Simulation summary

amorphous In-Ga-Zn oxide (In:Ga:Zn = 1:3:6), O atom (bonded to 1 Ga and 3 Zn at 1.90 to 2.02 Å), defect-free, quenched sample 4 by DFT-r2SCAN (remark: such values missed their lab check; a learned potential made the glass) → oxygen-17 quadrupolar coupling C_Q -2.49 MHz, quadrupolar asymmetry parameter η_Q 0.50
InGaZnO4 (amorphous, low density, 5.53 g/cm³), O atom (bonded to 3 Ga; 2.35 Å from the defect) at interstitial H (charge -1; as H on metal; nearest metals Ga at 1.5 Å, Ga at 2.5 Å, Zn at 2.8 Å, Ga at 3.3 Å and Ga at 3.4 Å) by LAK on r²SCAN geometries (remark: such values missed their lab check; a learned potential made the glass; usually not the lowest form at this charge; includes a lasting rearrangement of the glass) → oxygen-17 quadrupolar coupling C_Q 5.97 MHz
amorphous In-Ga-Zn oxide (In:Ga:Zn = 2:1:1), O atom (bonded to 3 In at 2.07 to 2.17 Å), defect-free, quenched sample 2 by r²SCAN with semicore states (remark: such values missed their lab check; a learned potential made the glass) → oxygen-17 quadrupolar coupling C_Q 4.04 MHz
amorphous In-Ga-Zn oxide (In:Ga:Zn = 5:1:6), O atom (bonded to 3 In and 1 Zn; 3.19 Å from the defect) at an O vacancy holding two H (charge 0; as two H on metals; the missing O was bonded to 1 In, 1 Ga and 1 Zn; nearest metals Zn at 1.9 Å, Ga at 1.9 Å, In at 2.3 Å, Zn at 3.4 Å and Zn at 3.5 Å) by DFT-r2SCAN (remark: such values missed their lab check; a learned potential made the glass) → oxygen-17 quadrupolar coupling C_Q 2.08 MHz, quadrupolar asymmetry parameter η_Q 0.64